Computed values

* Sc diffusion in fcc Rh (bulk): r²SCAN (remark: this method missed its lab check) activation energy including any defect formation 3.51 eV
* Co diffusion along the (11-21)[1-100] symmetric tilt grain boundary in hcp Ru: PBEsol (remark: the same calculation in r2SCAN missed its lab check) activation energy including any defect formation (along [1-100]) 3.68 eV, activation energy including any defect formation (along [11-2-6]) 3.68 eV, activation energy in the easiest direction minus the bulk's -1.52 eV, activation energy in the easiest direction minus the bulk's, plus the segregation energy -1.76 eV
* Ag diffusion along the coincidence interface of Cu(111) with Ta-terminated WC-type TaN(0001), matched at 4:3 surface cells, rotated by 30°, TaN strained by -0.6% and -0.6%: RPBE (remark: the same calculation in r2SCAN missed its lab check; an idealized interface) activation energy including any defect formation (along [-101]) 0.99 eV, activation energy including any defect formation (along [1-21]) 0.99 eV, activation energy in the easiest direction minus the bulk's -0.57 eV, activation energy in the easiest direction minus the bulk's, plus the segregation energy -0.67 eV
* grain-boundary diffusion of Si along the Σ11 (113)[1-10] symmetric tilt boundary of fcc Cu: RPBE (remark: the same calculation in r2SCAN missed its lab check) activation energy including any defect formation (along [1-10]) 1.15 eV, activation energy including any defect formation (along [33-2]) 1.46 eV, activation energy in the easiest direction minus the bulk's -0.41 eV, activation energy in the easiest direction minus the bulk's, plus the segregation energy -0.47 eV
* Zn diffusion along the Σ9 (114)[1-10] symmetric tilt grain boundary in bcc Mo: r²SCAN (remark: this method missed its lab check) activation energy including any defect formation (along [1-10]) 2.08 eV, activation energy including any defect formation (along [22-1]) 3.03 eV, activation energy in the easiest direction minus the bulk's -2.28 eV, activation energy in the easiest direction minus the bulk's, plus the segregation energy -3.01 eV
* grain boundary diffusion of Mo in bcc W along the Σ3(111)[1-10] symmetric tilt boundary: RPBE (remark: the same calculation in r2SCAN missed its lab check) activation energy including any defect formation (along [1-10]) 2.00 eV, activation energy including any defect formation (along [11-2]) 2.00 eV, activation energy in the easiest direction minus the bulk's -2.82 eV, activation energy in the easiest direction minus the bulk's, plus the segregation energy -2.94 eV
* H diffusion along the coincidence interface of Mo(001) with TiN(001), matched at 8:9 surface cells, rotated by 45°, TiN strained by -0.7% and -0.7%: r²SCAN (remark: this method missed its lab check; an idealized interface) activation energy including any defect formation (along [010]) 0.50 eV, activation energy including any defect formation (along [-100]) 0.50 eV, activation energy in the easiest direction minus the bulk's 0.33 eV, activation energy in the easiest direction minus the bulk's, plus the segregation energy -0.41 eV
* diffusion of H along the Cu(111)–Ti(0001) coincidence boundary, 4:3 interface supercell, azimuthal rotation 30°, misfit strain of -0.6% and -0.6% taken up by Ti: r²SCAN (remark: this method missed its lab check; an idealized interface; the defect probably lies lower away from the interface) activation energy including any defect formation (along [-101]) 0.38 eV, activation energy including any defect formation (along [1-21]) 0.38 eV, activation energy in the easiest direction minus the bulk's 0.02 eV, activation energy in the easiest direction minus the bulk's, plus the segregation energy -0.70 eV
* Sb diffusion in bulk fcc Ir: PBEsol (remark: the same calculation in r2SCAN missed its lab check) activation energy including any defect formation 4.09 eV
* Cu diffusion along the Σ11 (332)[1-10] symmetric tilt grain boundary in fcc Al: r²SCAN (remark: this method missed its lab check) activation energy including any defect formation (along [1-10]) 0.66 eV, activation energy including any defect formation (along [11-3]) 1.54 eV
* N diffusion along the coincidence interface of Rh(111) with TiN(001), matched at 16:11 surface cells, rotated by 4.3°, TiN strained by 2.4% and -0.8%: PBEsol (remark: the same calculation in r2SCAN missed its lab check; an idealized interface) activation energy including any defect formation (along [-101]) 1.25 eV, activation energy including any defect formation (along [1-21]) 1.25 eV, activation energy in the easiest direction minus the bulk's -0.15 eV, activation energy in the easiest direction minus the bulk's, plus the segregation energy -1.26 eV
* interfacial diffusion of N at the Mo(110)/TaN(0001) coincidence interface with Ta-terminated WC-type TaN, 15:14 surface unit cells, twist angle 0.4°, in-plane strain in TaN of 1.4% and -0.7%: PBEsol (remark: the same calculation in r2SCAN missed its lab check; an idealized interface) activation energy including any defect formation (along [-111]) 2.47 eV, activation energy including any defect formation (along [1-12]) 2.47 eV, activation energy in the easiest direction minus the bulk's 1.67 eV, activation energy in the easiest direction minus the bulk's, plus the segregation energy -0.61 eV
* Nb self-diffusion along the Σ5 (310)[001] symmetric tilt grain boundary in bcc Nb: r²SCAN (remark: this method missed its lab check; may depend on the cell's width) activation energy including any defect formation (along [1-30]) 1.36 eV, activation energy in the easiest direction minus the bulk's -3.07 eV
* Ni diffusion along the Cu(111)/β-Si3N4(0001) coincidence interface, 9:1 surface unit cells, twist angle 0°, in-plane strain in Si3N4 of -0.3% and -0.3%: RPBE (remark: the same calculation in r2SCAN missed its lab check; an idealized interface) activation energy including any defect formation (along [-101]) 1.89 eV, activation energy including any defect formation (along [1-21]) 1.89 eV, activation energy in the easiest direction minus the bulk's -0.09 eV, activation energy in the easiest direction minus the bulk's, plus the segregation energy -0.29 eV
* interfacial diffusion of W at the Rh(111)/TaN(0001) coincidence interface with Ta-terminated WC-type TaN, 16:13 surface unit cells, twist angle 13.9°, in-plane strain in TaN of 1.5% and 1.5%: RPBE (remark: the same calculation in r2SCAN missed its lab check; an idealized interface; metastable, as the host can rebuild around the defect) activation energy including any defect formation (along [-101]) 3.46 eV, activation energy including any defect formation (along [1-21]) 3.46 eV, activation energy in the easiest direction minus the bulk's -0.44 eV, activation energy in the easiest direction minus the bulk's, plus the segregation energy -0.25 eV
* Ag diffusion along the coincidence interface of Cu(111) with N-terminated wurtzite AlN(000-1), 13:9 surface unit cells, twist angle 13.9°, in-plane strain in AlN of -2.2% and -2.2%: r²SCAN (remark: this method missed its lab check; an idealized interface; the cell's two interfaces act on each other across the thin layer) activation energy including any defect formation (along [-101]) 0.86 eV, activation energy including any defect formation (along [1-21]) 0.86 eV, activation energy in the easiest direction minus the bulk's -0.94 eV, activation energy in the easiest direction minus the bulk's, plus the segregation energy -1.31 eV
* C diffusion along the coincidence interface of Ru(0001) with N-terminated WC-type TaN(0001), 16:13 surface unit cells, twist angle 13.9°, in-plane strain in TaN of 2.2% and 2.2%: RPBE (remark: the same calculation in r2SCAN missed its lab check; an idealized interface) activation energy including any defect formation (along [2-1-10]) 1.44 eV, activation energy including any defect formation (along [01-10]) 1.44 eV, activation energy in the easiest direction minus the bulk's 0.04 eV, activation energy in the easiest direction minus the bulk's, plus the segregation energy -0.49 eV